Calculated properties

When V4Fe2N [Fd-3m] is calculated with r2SCAN meta-GGA, the μ_Fe is 2.28 μB.
We ran r²SCAN+U on CrMnSr2O6 [P4/mmm, No. 123] and found that its volume-normalized absorption cross section of a small nanosphere in water (400–700 nm) is 9.9 μm²/μm³ and its volume-normalized absorption cross section of a small nanosphere in water (700–1350 nm) is 4.8 μm²/μm³.
When NaLiVBr6 [C2] is calculated with r²SCAN+U+rVV10, the μ_V is 1.14 μB.
We ran r2SCAN meta-GGA on ScIrGa4 [Cmcm] and found that its perceptual lightness L* is 81, its CIELAB red-green coordinate a* is -1, its CIELAB yellow-blue coordinate b* is 2 and its C* value in CIELAB color space is 2.